DFT results

When the gas-phase reaction Ti(CH3)2Cp2 → TiCp2 + C2H6 is calculated with transition-state theory on ωB97M-V//PBE0-D3(BJ) with Lindemann falloff (remark: this method missed its lab check on main-group rates; the products need a change of spin), the log10 of the rate constant in s⁻¹ (300 °C, in 100 Pa of N2) is -1.9.
We ran r2SCAN on the Al adatom on Al/Cu-terminated C2/m CuAl(20-1) (top atoms shifted to the lowest form found in the cut's own cell, cell with β = 125°) (remark: this method missed its lab check on pure metals' adatoms; this form of the face wouldn't be stable in equilibrium) and found that its migration barrier (along [0-10]) is 0.48 eV, its activation energy of diffusion, formation plus migration (along [0-10], stoichiometric crystal at 300 °C) is 0.83 eV, its migration barrier (across [0-10]) is 1.08 eV and its activation energy of diffusion, formation plus migration (across [0-10], stoichiometric crystal at 300 °C) is 1.43 eV.
We ran HSE06 on the Mg<sub>Si</sub> defect in alpha-trisilicon tetranitride (P31c, trigonal) (on the 6c site with 4 N neighbours at a mean 1.73 Å) and found that its zero phonon line (electron capture at charge -1) is 4.63 eV, its relaxation energy (electron capture at charge -1) is 0.85 eV, its mean phonon energy (electron capture at charge -1) is 92 meV, its lower bound on the Huang Rhys factor (electron capture at charge -1) is 9.2, its classical barrier to nonradiative capture (electron capture at charge -1) is 4.20 eV and its emission peak if radiative (electron capture at charge -1) is 3.78 eV.
When SiHBr* → SiBr* + H* on the Si-terminated Mo<sub>3</sub>Si(110) surface is calculated with rev-vdW-DF2, the Si-H distance in the transition state (breaking bond) is 2.38 Å, the magnitude of the transition state's imaginary frequency (rigid slab) is 457 cm-1, the net Bader charge on the adsorbate in the transition state is -0.38 e and the zero-point correction to the forward barrier is -0.06 eV.
We ran r2SCAN on an In atom (bonded to 5 O; 3.35 Å from the defect) at an O vacancy holding one H (charge -1; as H on metal; the missing O was bonded to 1 In, 1 Ga and 2 Zn; nearest metals Zn at 1.9 Å, Ga at 1.9 Å, In at 2.3 Å, Zn at 2.4 Å and Ga at 3.5 Å) in amorphous InGaZnO4 of low density (5.53 g/cm³) (remark: such values missed their lab check, which had only other elements; a learned potential made the glass; it may ionize in a larger cell; metals trap two of the electrons, and in HSE06 such forms are almost never as stable as charge +1) and found that its quadrupole coupling C_Q of ¹¹⁵In is -96 MHz and its field-gradient asymmetry η is 0.83.
When C<sub>6</sub>H<sub>6</sub> adlayer/MoSi<sub>2</sub>(10-11) (hexagonal phase, Si-terminated) (1.07 nm² cell) is calculated with RPBE//rev-vdW-DF2 (remark: not checked against measurements), the mean adsorption energy per adsorbate (negative if bound) (1.9 per nm²) is 1.19 eV.
We ran PBEsol on r²SCAN geometries on Fe substituting for In at the (110) antiphase boundary in InAs (indium(III) arsenide) (F-43m, cubic) (after sliding sideways from the ideal structure, charge 0) (remark: not checked against measurements; the reference site may not be converged) and found that its segregation energy (on the site nearest the fault plane, negative if bound) is 0.107 eV and its segregation energy (on the lowest site near the fault, negative if bound) is -0.029 eV.
We ran harmonic transition-state theory on RPBE//rev-vdW-DF2 on the reaction cyclo[CH(O)CHCHCHCHCH]* + O* → cyclo[CCHCH(O)CHCHCH]* + OH* on Rh(211) (remark: a lower minimum lies just before the saddle) and found that its log10 of the forward rate constant in s⁻¹ (200 °C, per site at unit coverages) is 0.8, its log10 of the forward rate constant in s⁻¹ (300 °C, per site at unit coverages) is 2.9 and its log10 of the forward rate constant in s⁻¹ (400 °C, per site at unit coverages) is 4.4.
When the Cu<sub>i</sub>-N<sub>O</sub> complex in α-quartz silicon dioxide (P3<sub>2</sub>21, trigonal) (charge +2, spin 1, about C1 symmetry) is calculated with DD-PBE0 on HSE06 geometries, the net spin on all the Cu atoms is 0.84 electrons, the net spin on all the N atoms is 0.94 electrons, the net spin on all the O atoms is 0.22 electrons and the net spin on all the Si atoms is 0.00 electrons.
We ran harmonic transition-state theory on optB88-vdW//rev-vdW-DF2 on the reaction Al(CH3CH(CH2)CH3)(iPr-amd)* → Al(CH3CH(CH2)CH3)* + iPr-amd* on Al/Co-terminated CoAl(110) (iPr-amd: N,N'-diisopropylacetamidinate) (remark: the same calculation in rev-vdW-DF2 missed its lab check on barriers) and found that its log10 of the forward rate constant in s⁻¹ (200 °C) is 6.1, its log10 of the forward rate constant in s⁻¹ (300 °C) is 7.3, its log10 of the forward rate constant in s⁻¹ (400 °C) is 8.1 and its log10 of the backward rate constant in s⁻¹ (300 °C, per site at unit coverages) is 9.4.
When the gas-phase reaction SiH2Br2 → SiBr2 + H2 is calculated with PBE0-D3(BJ), the reaction enthalpy at 298 K is 147.4 kJ/mol and the reaction entropy at 298 K and 1 bar is 125 J/(mol K).
When the elementary step CH<sub>4</sub>* → CH<sub>3</sub>* + H* at the Al/Rh-terminated (110) surface of RhAl is calculated with r²SCAN+rVV10//rev-vdW-DF2 (remark: not checked against measurements), the reaction energy (each species adsorbed separately) is -0.01 eV.
When the reaction of SiCl(CH<sub>3</sub>)<sub>3</sub> with HCOOH to form SiCl(CH<sub>3</sub>)<sub>2</sub>(OCHO) and CH<sub>4</sub> in the gas phase is calculated with r²SCAN-D4//ωB97X-D3(BJ) (remark: the same calculation in ωB97M-V missed its lab check on activation energies), the activation enthalpy at 298 K (from separated reactants, singlet path) is 132.2 kJ/mol.
When the reaction Al(Cp)* → Al* + (Cp)* on Al/Ni-terminated NiAl(110) is calculated with harmonic transition-state theory on r²SCAN+rVV10//rev-vdW-DF2 (remark: the same calculation in rev-vdW-DF2 missed its lab check on barriers), the log10 of the forward rate constant in s⁻¹ (200 °C) is -7.0, the log10 of the forward rate constant in s⁻¹ (300 °C) is -3.6, the log10 of the forward rate constant in s⁻¹ (400 °C) is -1.2, the log10 of the backward rate constant in s⁻¹ (300 °C, per site at unit coverages) is 8.1 and the log10 of the reaction probability per collision from the gas (300 °C) is 0.0.
We ran ωB97M-V/SMD//B3LYP-D4 on the aqueous cleavage of the Si-H bond of Si(SiH3)3-H (a cluster model of silicon) by OH⁻ with N(CH3)4⁺ (3 further explicit waters, etchant at 1 mol/L, its parts already together, associative path) (remark: this method missed its lab check) and found that its gas-phase electronic part of the Gibbs energy barrier at 25 °C is -28.4 kJ/mol, its continuum solvation part of the Gibbs energy barrier at 25 °C is 56.7 kJ/mol, its zero-point part of the Gibbs energy barrier at 25 °C is -8.1 kJ/mol, its thermal enthalpy part of the Gibbs energy barrier at 25 °C is 0.5 kJ/mol and its entropic (-TΔS) part of the Gibbs energy barrier at 25 °C is 54.2 kJ/mol.
We ran HSE06-D3(BJ)//r²SCAN+rVV10 on the etch step (*O)(*Si)(*SiH)SiF + HF(g) → (*O)(*SiH)SiF2 + *SiH (HF breaking the Si-Si back bond; O inserted in one of its back bonds) on silicon (100)-(2×1) with a single hydrogen on each dimer atom (1.18 nm² cell) (remark: r2SCAN+rVV10 missed its lab check on barriers) and found that its activation barrier (from the adsorbed state) is 1.73 eV, its transition-state energy (relative to the separated reactants) is 1.38 eV and its reverse barrier is 2.69 eV.